Computed values

(001) ScZr8 surface in I4/mmm, No. 139, thickness t = 6.6 Å by HSE06 (remark: doubtful: it includes the strain energy of another functional's geometry) -> specific surface energy 1.46 J/m2